Task: estimate the PET-OMat-S (machine-learned potential) result for Cr2Pt2SnSb [R3m] (remark: not the ground state).
Answer: K_0 114 GPa

Q: What does PET-OMat-S+D3(BJ) (machine-learned potential) give for W2S3Te [Pmc2_1]?
A: The K_0 is 57 GPa.

Task: estimate the MACE-MPA-0 (machine-learned potential) result for Mg2Cu3O5 [Imm2].
Answer: K_0 117 GPa

Task: estimate the AM05 result for 2H-aluminum nitride.
Answer: K_0 202 GPa
When it is measured, the bulk modulus is 220 GPa (wurtzite).